monoclinic HfO2 (space group P21/c), interstitial O, charge +2, atom: Hf with 8 O at 2.04 to 2.27 Å, 2.3 Å from the defect; PBEsol ΔSCF on r²SCAN geometries (remark: such values missed their lab check, which had only other elements; the frozen core may make Hf's shifts 10 to 20% too large); Hf 4f core-electron binding energy shift (ΔCEBE) relative to the pristine lattice 0.67 eV
monoclinic HfO2(001) on amorphous SiO2, Hf atom (bonded to 6 O at 2.04 to 2.30 Å and 1 H at 2.07 Å; bonded to the added H; 1.4 Å into the monoclinic HfO2 from the interface) at an O vacancy with added 2 H (charge +2; 0.9 Å into the monoclinic HfO2 from the interface) in a stack; PBEsol ΔSCF on HSE06 geometries (remark: atoms' shifts narrowly missed their lab check; one small model of the interface; the frozen core made Hf's shifts 21% too large in test molecules); Hf 4f core-level shift (CLS) referenced to the same atom in the defect-free cell 0.66 eV; initial-state contribution to the Hf 4f core-level shift relative to the same atom without the defect 0.74 eV; Hf 4f chemical shift due to final-state effects, relative to the same atom in the defect-free system -0.08 eV
amorphous HfO2 between TiN(001) electrodes with 5.2 more O per nm², Hf atom (bonded to 6 O at 1.96 to 2.20 Å and 1 N at 2.57 Å; 2.1 Å from the defect's centre; 2.5 Å into the amorphous HfO2 from the electrode's outer plane) at an O vacancy (2.1 Å into the amorphous HfO2 from the electrode's outer plane) in a stack; PBEsol ΔSCF on r²SCAN geometries (remark: atoms' shifts narrowly missed their lab check; one small model of the interface; the stack has a lower, rebuilt form; includes a wider rearrangement of the stack; atoms move off their sites; the shift's zero is unsure by a few tenths of an eV; the frozen core made Hf's shifts 21% too large in test molecules); E_B(Hf 4f) − ⟨E_B⟩(Hf 4f in defect-free amorphous HfO2, 3–5.5 Å from the metal) -0.14 eV; initial-state binding-energy shift ΔE_init of Hf 4f w.r.t. the site average in pristine a-HfO2 at a distance of 3 to 5.5 Å from the metal 0.00 eV; screening part of the Hf 4f XPS chemical shift, measured from the mean line position 3–5.5 Å away from the metal in amorphous HfO2 with the defect absent -0.14 eV